Calculated properties

Compound & Symmetry & System & Functional & Local magnetic moment on O [Bohr magnetons] \\
\hline
Ni & Fm-3m & adsorbed atomic O on the (111) surface, O adsorbed in the fcc site at the terrace center, coordinated to 3 terrace Ni atoms, on unreconstructed stepped (557) with 12.0 Å terraces and close-packed, square-microfacet A steps, one O every 7.3 Å along the step direction & DFT-PBEsol & 0.1 \\